Calculated properties

* amorphous Al2O3, reaction Al-O + CH3OH → Al-OCH3 + H-O of one molecule with one Al-O bond, at one 1.81 Å bond picked as typical, with the attacked Al bonded to 4 O, and the leaving O to 4 Al at angles of 105°, 106° and 109° to the bond, in the product: r²SCAN+rVV10 (remark: a learned potential made the glass; other bonds change too) interatomic distance from the attacked Al center to the leaving-group O 3.04 Å, separation between the Al under attack and the incoming molecule's O 1.81 Å, internuclear distance r from the transferred H to the O of the attacking molecule 3.05 Å, distance between the leaving-group oxygen and the transferring hydrogen 0.98 Å